DFT results

Within MACE-MPA-0 (machine-learned potential), a neutral Ca vacancy in orthorhombic CaHg (#65) (Hg-rich chemical potentials, 32 atoms per supercell, biaxial ε$_∥$ = +1% in (110)) is found to have an E$_f$ of 0.62 eV.
rhombohedral NaLiBi$_2$O$_6$ (#155) was studied in SevenNet-l3i5+D3(BJ) (machine-learned potential) (remark: doubtful: the cell and its end members may not have kept one structure), where its enthalpy of mixing ΔH$_{mix}$ from the R$\bar{3}$c end members LiBiO$_3$ and NaBiO$_3$ equals 19.88 meV/atom.
Within PBE, a tetragonal NbN(110) slab (#109) (slab thickness = 4.1 Å) is found to have a work function φ of 2.87 eV. In the lab, NbN (phase not stated) shows a work function of 3.92 eV.
Within LDA, a trigonal CdZnSSe(11$\bar{2}$0) slab (#156) (slab thickness = 4.1 Å) (remark: doubtful: it includes the strain energy of another functional's geometry) is found to have a surface energy per unit area of 0.32 J/m².
An atomically thin sheet of In$_5$GaS$_6$ was studied in HSE06 (remark: doubtful), where its conduction band minimum below the vacuum level equals 3.93 eV.
Within MACE-MPA-0+D3(BJ) (machine-learned potential), monoclinic BiSbSeTe$_2$ (#11) is found to have a lowest zone-centre optic mode frequency (negative when imaginary) of 44.89 cm-1.
a rhombohedral AlBN$_2$(11$\bar{2}$0) slab (#160) (slab thickness = 5.7 Å) was studied in PBEsol+D3(BJ), where its theoretical direct band gap equals 2.830 eV.
Within LDA, a monoclinic Co$_2$SbAsSe$_2$(001) slab (#4) (slab thickness = 17.4 Å) (remark: doubtful: it includes the strain energy of another functional's geometry) is found to have a surface energy per unit area of 1.37 J/m².